DFT results

Q: What does PBEsol give for hexagonal C3Mo2SiZr2 in No. 186 (uniaxially strained by -3% along [0001], zero transverse strain)?
A: The density of states within about 0.4 eV of the Fermi energy is 0.345 states/eV per atom, the strain energy is 14.22 meV per atom and the uniaxial stress (+ tensile, − compressive) is -12.23 GPa.

Q: What does r²SCAN give for rhombohedral Co7Ge3Si3Ti4 in No. 160 (under biaxial strain of -1% in the (0001) plane) (remark: doubtful: the average over energy may be far from the value at the Fermi level itself, and can even change the other way)?
A: The density of states within about 0.4 eV of the Fermi energy is 0.710 states/eV per atom.

Q: What does PBE give for HfZrNb2O8 in Pmm2 (+2.25% biaxial strain in the (001) plane, other dimensions held) (remark: doubtful: the average over energy may be far from the value at the Fermi level itself, and can even change the other way)?
A: The density of states within about 0.4 eV of the Fermi energy is 0.502 states/eV per atom.

Task: estimate the PBEsol result for monoclinic MoO5W in No. 12 (C2/m ordered phase, 71% dissimilar pairs).
Answer: density of states within about 0.4 eV of the Fermi energy 0.334 states/eV per atom and relative energy vs. Amm2 ordering -0.997 meV per atom

Task: estimate the PBEsol result for Sn3Si5C4Ge4 in P3m1 (at 7.5 GPa).
Answer: density of states within about 0.4 eV of the Fermi energy 0.220 states/eV per atom

Q: What does r²SCAN give for orthorhombic Ga4Zn in No. 68 (using the AuGa4 cell parameters) (remark: doubtful)?
A: The density of states within about 0.4 eV of the Fermi energy is 0.331 states/eV per atom.

Q: What does vdW-DF-cx give for cubic B12Th in No. 225 (at 10 GPa)?
A: The density of states within about 0.4 eV of the Fermi energy is 0.126 states/eV per atom.

Task: estimate the PW91 result for trigonal Hf2N6TiZr3 in No. 156.
Answer: density of states within about 0.4 eV of the Fermi energy 0.337 states/eV per atom

Q: What does r²SCAN give for monoclinic HfN3Zr2 in No. 10 (under biaxial strain of +0.75% in the (001) plane)?
A: The density of states within about 0.4 eV of the Fermi energy is 0.312 states/eV per atom, the strain energy is 1.979 meV per atom and the average of the two in-plane principal stresses (tension taken as positive) is 3.428 GPa.

Q: What does LDA give for orthorhombic Co6Ir in No. 63?
A: The density of states within about 0.4 eV of the Fermi energy is 1.458 states/eV per atom, the degree of spin polarisation around EF is -30.67 % and the maximum local spin moment is 1.630 μ_B.

Task: estimate the PBEsol result for orthorhombic CdMnTe2 in No. 47 (+3.6% [010]/[100] shear strain) (remark: doubtful).
Answer: density of states within about 0.4 eV of the Fermi energy 0.235 states/eV per atom

Task: estimate the r²SCAN result for hexagonal Ba3CrN3 in No. 176 (at 5 GPa).
Answer: density of states within about 0.4 eV of the Fermi energy 0.204 states/eV per atom